Simulation summary

Co substituting for Sc at the coincidence interface of Al3Sc(111) with O-terminated α-quartz SiO2(0001), substituting for Sc 2.9 Å from the interface plane, one solute atom per 0.87 nm², matched at 3:4 surface cells, rotated by 30°, SiO2 strained by 1.7% and 1.7%
functional: r2SCAN meta-GGA
remark: not checked against measurements; an idealized interface, with no sites tried inside the SiO2; the partner has distorted; a lower structure may exist
impurity segregation energy with respect to a substitutional lattice site in bulk Al3Sc (negative if bound): -0.67 eV

Ti substituting for Sc at the coincidence interface of Al3Sc(111) with Ti(0001), interfacial solute density of one atom per 0.87 nm², 1:4 surface cells in coincidence at 0°, titanium layer strained by -1.6% and -1.6%
functional: r2SCAN meta-GGA
remark: not checked against measurements; an idealized interface, with no sites tried inside the Ti
solute segregation energy to the energetically preferred site from a substitutional site in bulk Al3Sc (negative if bound): -0.34 eV

Ta on the Al sublattice at the Σ5 (310)[001] symmetric tilt GB of Cu3Au-type Al3Sc, Al substitutional site, 1.9 Å off the boundary plane, 1 solute/1.06 nm²
functional: r2SCAN meta-GGA
remark: not checked against measurements
impurity segregation energy with respect to a substitutional lattice site in bulk Al3Sc (negative if bound): -0.57 eV